Task: estimate the LAK with a full core hole on r²SCAN geometries result for an O atom (neighbours In at 2.02 Å (which has 5 O), In at 2.19 Å (6 O), In at 2.20 Å (7 O); 2.93 Å from the defect) at an O vacancy (charge +2; the missing O was bonded to 1 In and 3 Zn; nearest metals Zn at 1.8 Å, Zn at 2.4 Å, Zn at 2.5 Å, Zn at 2.9 Å and In at 3.2 Å) in a-In–Ga–Zn–O with cation ratio In:Ga:Zn = 5:1:6 (convolved with a 1 eV broadening function, energies calibrated on the observed peak of ZnO) (remark: such values missed their lab check; a learned potential made the glass).
Answer: E_onset (O K-edge, σ = 0.25 Mb) 530.40 eV, O K-edge absorption centroid position in the 528–548 eV window 538.39 eV, X-ray absorption peak energy E_p (O K edge, 1st of 3 peaks) 532.7 eV, O K-edge absorption peak energy (2nd of 3 peaks) 537.9 eV and oxygen K-edge NEXAFS peak position (3rd peak out of 3) 545.1 eV

Q: What does CCSD(T)//ωB97X-D3(BJ) give for the gas-phase DI channel e⁻ + IrH2Cl → 2e⁻ + IrHCl⁺ + H (remark: not checked against measurements)?
A: The reaction threshold energy from thermochemistry at 0 K is 12.19 eV.

Task: estimate the PBEsol on HSE06 geometries result for Al_Si in sinoite (Si2N2O) (charge 0, spin 1/2, about C1 symmetry, nucleus: Al with 1 O at 1.69 Å and 3 N at 1.80 to 1.93 Å, part of the defect, 1.93 Å from the atom with the most spin).
Answer: quadrupole coupling constant C_Q(²⁷Al) 11.0 MHz and spin density integrated over the atom's Voronoi cell -0.003 electrons

Task: estimate the r²SCAN+rVV10 result for the reaction O-H* + Si2Cl6 → O-Si(SiCl3)Cl2* + HCl (first ligand exchange; SiCl3 = trichlorosilyl) on non-crystalline SiO2 with 4.1 surface OH per nm² (periodic surface cell, 1.45 nm²) (remark: one patch of a glass that a learned potential made).
Answer: product-state bond length of the newly formed Si–O bond 1.62 angstrom and product-state bond length of the newly formed H–O bond 0.97 angstrom

Q: What does scalar-relativistic PBE0 give for the isolated neutral O–Nb diatomic system (lowest-energy state found, with respect to the isolated atoms) (remark: not checked against measurements)?
A: The interatomic potential at 0.15 Å is 10766.9 eV, the interatomic potential at 0.2 Å is 6333.6 eV, the interatomic potential at 0.25 Å is 4000.1 eV, the interatomic potential at 0.3 Å is 2620.8 eV, the interatomic potential at 0.35 Å is 1780.1 eV and the interatomic potential at 0.4 Å is 1252.3 eV.

Task: estimate the r²SCAN result for an O atom (bonded to 3 In and 1 Zn; 2.58 Å from the defect) at an O vacancy holding one H (charge -1; as H on metal; the missing O was bonded to 2 In and 1 Zn; nearest metals In at 1.6 Å, In at 1.8 Å, Zn at 2.3 Å, In at 3.2 Å and In at 3.3 Å) in a-InZnO (In:Zn = 1:1) (remark: such values missed their lab check; a learned potential made the glass; the structure isn't a minimum in HSE06; it may ionize in a larger cell; metals trap two of the electrons, and in HSE06 such forms are almost never as stable as charge +1).
Answer: C_Q (e²qQ/h) of ¹⁷O -1.35 MHz and electric-field-gradient (EFG) asymmetry η 0.69

Q: What does one-shot HSE06 on r²SCAN+rVV10 orbitals and geometries give for a freestanding ZrO2 membrane with (101) faces and 5 cation layers, derived from the tetragonal P42/nmc polymorph (indexed in a 3.6 × 3.6 × 5.2 Å basis, double-sided HCl adsorption, 1 per side per 45 Å² cell) (remark: this method missed its lab check; sensitive to the arrangement of H; the k-mesh can miss a band edge)?
A: The IE from the bulk valence band edge (two-face mean) is 8.86 eV.

Task: estimate the r²SCAN + Boltzmann transport with a constant mean free path result for TiSb2 [I4/mcm] (r2SCAN structure) (remark: not checked against measurements).
Answer: transverse orbital magnetoresistance ratio averaged over three axes for field times mean free path of 100 T nm 3.2 %, transverse orbital magnetoresistance ratio averaged over three axes for field times mean free path of 1000 T nm 100 %, longitudinal Lorentz-force magnetoresistance Δρ/ρ_0 (three-axis mean, B × mean free path = 100 T nm) 2.6 % and longitudinal Lorentz-force magnetoresistance Δρ/ρ_0 (three-axis mean, B × mean free path = 1000 T nm) 42 %